Q: What does PBEsol give for a titanium substitutional on gallium in ScGa2AlN4 (Cmmm) (1/8 substitution) (remark: doubtful: the moment doesn't fit the electron count, so bands are partly filled on this k-mesh)?
A: The total spin magnetic moment of the cell is 0.515 μ_B and the maximum site-projected spin moment is 0.242 μ_B.

Q: What does r2SCAN+D4 give for a neutral P interstitial in Ga6NP5 (C222) (24-atom cell)?
A: The total spin magnetic moment of the cell is 1 μ_B and the maximum site-projected spin moment is 0.138 μ_B.

Task: estimate the PBEsol+U result for a zirconium substitutional on indium in InVO4-V (1/4 substitution).
Answer: total spin magnetic moment of the cell 1 μ_B and maximum site-projected spin moment 0.971 μ_B

Task: estimate the r2SCAN+D3(BJ) result for a vanadium substitutional on magnesium in MgO (1/27 substitution).
Answer: total spin magnetic moment of the cell 3 μ_B and maximum site-projected spin moment 2.356 μ_B